Simulation summary

* P-4m2 Si₃Ge with 1.9×10²⁰ In atoms/cm³ occupying 0.521% of the Si positions, ordered alloy, periodic neutral dopants, site beside 2 Si and 2 Ge, undoped r2SCAN lattice, site symmetry mm2, no SOC: LAK on r2SCAN geometries (remark: not checked against measurements; another form is close in energy, and other methods may prefer it; the mass is rough, as the band is strongly mixed) zone-folding-corrected Fermi velocity ratio vF(doped)/vF(undoped band) 0.88
* CdTe (F-43m) with N on 1.56% of the Te sites (2.3×10²⁰ cm⁻³), periodic array of neutral dopants, at the undoped r2SCAN+rVV10 lattice, no spin-orbit coupling: r2SCAN (remark: not checked against measurements) zone-folding-corrected Fermi velocity ratio vF(doped)/vF(undoped band) 0.96, spectral weight of the unfolded band at the Fermi surface 97 %, relative N weight in the band's Fermi-surface states 1.2 %, percentage contribution of the replaced atom to the undoped band at the Fermi level 1.3 %
* Zn_In-substituted γ-InSe (R3m) at an Zn fraction of 3.12% on the In site, 5.3×10²⁰ cm⁻³, bulk van der Waals crystal, ordered neutral dopants on the site next to 3 Se and 1 In in the layer's lower half along z, lattice fixed at undoped-host r2SCAN+rVV10 values, 3m site, without spin-orbit coupling: TASK on r2SCAN+rVV10 geometries (remark: not checked against measurements; another form is close in energy, and other methods may prefer it) zone-folding-corrected Fermi velocity ratio vF(doped)/vF(undoped band) 0.97, spectral weight of the unfolded band at the Fermi surface 79 %, relative Zn weight in the band's Fermi-surface states 3.8 %, percentage contribution of the replaced atom to the undoped band at the Fermi level 0.9 %
* Zn₂SnO₄ (P₄₁₂₂), with 12.5% of Zn replaced by Ga (3.1 × 10^21 cm^-3), charge-neutral periodic doping, site bonded to 6 oxygen atoms, cell fixed to the undoped r2SCAN lattice, dopant site symmetry 2, no spin-orbit interaction: HSE06 on r2SCAN geometries (remark: not checked against measurements; another form is close in energy, and other methods may prefer it) zone-folding-corrected Fermi velocity ratio vF(doped)/vF(undoped band) 1.04, spectral weight of the unfolded band at the Fermi surface 98 %, relative Ga weight in the band's Fermi-surface states 3.0 %, percentage contribution of the replaced atom to the undoped band at the Fermi level 1.8 %
* Y-doped InAs (F-43m, 5.6×10²⁰ cm⁻³, 3.12% of In sites substituted), neutral dopant repeated periodically, cell clamped at the dopant-free r2SCAN+rVV10 lattice, SO coupling ignored: r2SCAN (remark: not checked against measurements) doped-to-undoped conduction band velocity ratio at the filling level for one electron per dopant, corrected for supercell band folding 0.95, unfolded conduction band (CB) weight at the Fermi level for an electron density equal to the dopant density 89 %, proportion of conduction-band wavefunction weight on Y sites at EF assuming one electron per dopant 1.6 %, pre-doping CB weight on the replaced atom at EF for 1 e⁻ per dopant 2.0 %
* BAs (space group F-43m) doped with Te to 2.3×10²¹ cm⁻³ (6.25% substitution of As), periodically repeated neutral dopants, lattice constants fixed at the undoped r2SCAN values, no SOC: TASK on r2SCAN geometries (remark: not checked against measurements) zone-folding-corrected Fermi velocity ratio vF(doped)/vF(undoped band) 1, spectral weight of the unfolded band at the Fermi surface 98 %, relative Te weight in the band's Fermi-surface states 9.4 %, percentage contribution of the replaced atom to the undoped band at the Fermi level 3.5 %
* 2H-WS2 (P63/mmc) with Cl on 2.08% of the S sites (7.7×10²⁰ cm⁻³), bulk layered crystal, periodic array of neutral dopants, at the undoped r2SCAN+rVV10 lattice, site symmetry 3m, no spin-orbit coupling: r2SCAN on r2SCAN+rVV10 geometries (remark: not checked against measurements; another form is close in energy, and other methods may prefer it; the band is ill-defined at some k-points) zone-folding-corrected Fermi velocity ratio vF(doped)/vF(undoped band) 0.98, spectral weight of the unfolded band at the Fermi surface 85 %, relative Cl weight in the band's Fermi-surface states 1.4 %, percentage contribution of the replaced atom to the undoped band at the Fermi level 0.5 %
* O-doped SiGe (F-43m, 3.7×10²⁰ cm⁻³, 1.56% of Si sites substituted), ordered alloy host, periodically repeated neutral impurities of 3m point symmetry, r2SCAN lattice of the dopant-free host, spin-orbit coupling not included: TASK on r2SCAN geometries (remark: not checked against measurements; another form is close in energy, and other methods may prefer it) doped-to-undoped conduction band velocity ratio at the filling level for one electron per dopant, corrected for supercell band folding 0.90, unfolded conduction band (CB) weight at the Fermi level for an electron density equal to the dopant density 84 %, proportion of conduction-band wavefunction weight on O sites at EF assuming one electron per dopant 1.3 %, pre-doping CB weight on the replaced atom at EF for 1 e⁻ per dopant 0.7 %
* α-Ga2O3 (R-3c) with Si on 6.25% of the Ga sites (2.6×10²¹ cm⁻³), periodic array of neutral dopants, at the undoped r2SCAN lattice, no spin-orbit coupling: LAK on r2SCAN geometries (remark: not checked against measurements) zone-folding-corrected Fermi velocity ratio vF(doped)/vF(undoped band) 0.97, spectral weight of the unfolded band at the Fermi surface 96 %, relative Si weight in the band's Fermi-surface states 1.3 %, percentage contribution of the replaced atom to the undoped band at the Fermi level 3.3 %
* ZnS in the cubic F-43m structure with 1.56% of the S atoms replaced by Cl (4.0×10²⁰ cm⁻³), periodically repeated neutral dopants, lattice constants fixed at the undoped r2SCAN values, no SOC: LAK on r2SCAN geometries (remark: not checked against measurements) zone-folding-corrected Fermi velocity ratio vF(doped)/vF(undoped band) 0.96, spectral weight of the unfolded band at the Fermi surface 90 %, relative Cl weight in the band's Fermi-surface states 2.3 %, percentage contribution of the replaced atom to the undoped band at the Fermi level 0.9 %
* heavily manganese-doped GaN (P63mc, 2.78% of the gallium replaced, 1.2×10²¹ dopant atoms/cm³), neutral dopant in a 3m configuration, repeated periodically, cell clamped at the dopant-free r2SCAN lattice, SO coupling ignored: TASK on r2SCAN geometries (remark: not checked against measurements) doped-to-undoped conduction band velocity ratio at the filling level for one electron per dopant, corrected for supercell band folding 0.91, unfolded conduction band (CB) weight at the Fermi level for an electron density equal to the dopant density 85 %, proportion of conduction-band wavefunction weight on Mn sites at EF assuming one electron per dopant 9.7 %, pre-doping CB weight on the replaced atom at EF for 1 e⁻ per dopant 1.0 %
* AlAs (space group F-43m) doped with Cd to 1.4×10²¹ cm⁻³ (6.25% substitution of Al), periodically repeated neutral dopants, lattice constants fixed at the undoped r2SCAN values, no SOC: LAK on r2SCAN geometries (remark: not checked against measurements; the mass is rough, as the band is strongly mixed) zone-folding-corrected Fermi velocity ratio vF(doped)/vF(undoped band) 0.95
* anatase TiO₂ (I41/amd) containing 1.8×10²¹ cm⁻³ substitutional Sb on Ti sites (6.25% site fraction), periodically repeated neutral dopants, lattice constants fixed at the undoped r2SCAN values, no SOC: LAK on r2SCAN geometries (remark: not checked against measurements) zone-folding-corrected Fermi velocity ratio vF(doped)/vF(undoped band) 0.97, spectral weight of the unfolded band at the Fermi surface 90 %, relative Sb weight in the band's Fermi-surface states 0.2 %, percentage contribution of the replaced atom to the undoped band at the Fermi level 6.0 %
* SnO₂ (P42/mnm) at a substitutional As doping level of 5.7×10²⁰/cm³ (2.08% of Sn positions), periodically repeated neutral dopants, lattice constants fixed at the undoped r2SCAN values, no SOC: LAK on r2SCAN geometries (remark: not checked against measurements) zone-folding-corrected Fermi velocity ratio vF(doped)/vF(undoped band) 0.95, spectral weight of the unfolded band at the Fermi surface 80 %, relative As weight in the band's Fermi-surface states 8.3 %, percentage contribution of the replaced atom to the undoped band at the Fermi level 1.2 %
* heavily phosphorus-doped GaN (P63mc, 6.25% of the nitrogen replaced, 2.7×10²¹ dopant atoms/cm³), periodically repeated neutral dopants, lattice constants fixed at the undoped r2SCAN values, no SOC: LAK on r2SCAN geometries (remark: not checked against measurements) doped-to-undoped conduction band velocity ratio at the filling level for one electron per dopant, corrected for supercell band folding 1, unfolded conduction band (CB) weight at the Fermi level for an electron density equal to the dopant density 81 %, proportion of conduction-band wavefunction weight on P sites at EF assuming one electron per dopant 0.9 %, pre-doping CB weight on the replaced atom at EF for 1 e⁻ per dopant 4.0 %
* β-Ga₂O₃ (C2/m) containing As_Ga defects at 6.3×10²⁰ cm⁻³ (1.67% of all Ga sites), periodic neutral impurity centers of C1h symmetry, 6 O in the first coordination shell, pristine r2SCAN lattice vectors, non-SOC calculation: r2SCAN (remark: not checked against measurements; another form is close in energy, and other methods may prefer it) doped-to-undoped conduction band velocity ratio at the filling level for one electron per dopant, corrected for supercell band folding 0.96, unfolded conduction band (CB) weight at the Fermi level for an electron density equal to the dopant density 93 %, proportion of conduction-band wavefunction weight on As sites at EF assuming one electron per dopant 1.0 %, pre-doping CB weight on the replaced atom at EF for 1 e⁻ per dopant 0.9 %